{"compound": "cyclopentadiene dehydrogenation (CpH* → (Cp)* + H*) on Ir(100)", "method": "optB88-vdW//rev-vdW-DF2", "remark": "the same calculation in rev-vdW-DF2 missed its lab check", "activation energy (Ea) relative to the adsorbed reactant state [eV]": 0.40, "TS energy vs. gas-phase reactant [eV]": -2.51}
{"compound": "reaction H2* → 2 H* on Al-terminated Al3Ta(110) precovered with 21.5 H per nm²", "system": "periodic surface cell of 1.4 square nanometres", "method": "rev-vdW-DF2", "remark": "this method missed its lab check on clean surfaces' barriers; the barrier may be too high, as the path starts above the reactants' lowest state; the layer rearranges into a higher form than its reference, and a lower one may exist; the layer is metastable", "activation energy (Ea) relative to the adsorbed reactant state [eV]": 1.36, "TS energy vs. gas-phase reactant [eV]": 1.27, "transition-state energy relative to that on the clean surface, both referenced to the gas phase [eV]": 0.33}